First-principles data

An O atom (bonded to 3 In and 1 Ga; 3.81 Å from the defect) at an O vacancy holding one H (charge -1; as H on metal; the missing O was bonded to 2 In and 1 Ga; nearest metals Ga at 1.5 Å, In at 1.8 Å, In at 2.3 Å, Zn at 3.1 Å and Zn at 3.2 Å) in a-InGaZnO4 cooled at a rate of 3 × 10¹² K/s was studied in LAK on r²SCAN geometries (remark: such values missed their lab check; a learned potential made the glass; it may ionize in a larger cell; metals trap two of the electrons, and in HSE06 such forms are almost never as stable as charge +1), where its quadrupole coupling C_Q of ¹⁷O equals -2.44 MHz.